Simulation summary

beta-Si3N4 (P63/m), Sb on Si's site, charge 0, spin 1/2, about Cs symmetry, nucleus: Si with 4 N at 1.67 to 1.74 Å, 3.07 Å from the atom with the most spin, mean of 2 alike by DFT-HSE06 (remark: this charge is never the stable one; the isotropic part lacks core polarization) => ²⁹Si principal hyperfine coupling constant (smallest in magnitude) -3.73 MHz, intermediate-magnitude principal value of the ²⁹Si hyperfine tensor -3.95 MHz, largest-magnitude principal value of the ²⁹Si hyperfine tensor -11.3 MHz
W (wolfram) (Im-3m), P interstitial (P<sub>i</sub>) by RPBE + defect scattering theory (remark: spin-orbit coupling would change it) => residual resistivity increase per at.% of defects, dilute limit 17.0 μΩ cm per at.%